First-principles data

Formula & Symmetry & experimental value & Theory & Result \\
\hline
Mn21In2P6 & Fm-3m & - & PBE & cell parameter a 11.23 angstrom \\
tungsten digermanide (WGe₂) & I4/mmm, #139 & a = 3.32, c = 8.192 Å (MoSi2 type, Ge-rich limit of homogeneity range, quenched from 77 kbar synthesis, X-ray powder diffraction), density = 12.1 g/cm³ (MoSi2 type, X-ray density, Ge-rich limit of homogeneity range, X-ray powder diffraction) & PBEsol & cell parameter a 3.306 angstrom; length of lattice vector c 8.195 angstrom; density 12.20 g/cc; mean NN distance 2.677 angstrom; minimum first-shell distance around W 2.692 angstrom; distance from W to its farthest first-shell neighbor 2.763 angstrom \\